Calculated properties

Q: What does DFT (r2SCAN) give for a C atom (bonded to 5 Ti at 2.02 to 2.09 Å and 1 Al at 2.07 Å; bonded to the added Al; 2.1 Å into the electrode from the electrode's outer plane) at Al on Ti's site (in the electrode's outer plane) in a stack of monoclinic HfO2(001) sandwiched between Ti3AlC(001) electrodes (remark: one small model of the interface; the stack's own moments are left out)?
A: The Bader atomic charge QB(C) in the electronic ground state is -2.53 e.

Q: What does DFT (r2SCAN) give for (111) cleavage through a layer of substitutional Mg on Ir sites in Ir (space group No. 225) (3.91 Mg atoms/nm² (1 per 4 primitive surface cells), charge-neutral supercell, cleaved between atomic layers 2.22 Å apart) (remark: not checked against measurements)?
A: The change in rigid work of separation per Mg atom relative to the pure crystal is 0.00 eV, the peak tensile stress in unrelaxed cleavage is 40.4 GPa and the relative change in maximum cleavage stress compared with the pristine crystal is -4.8 %.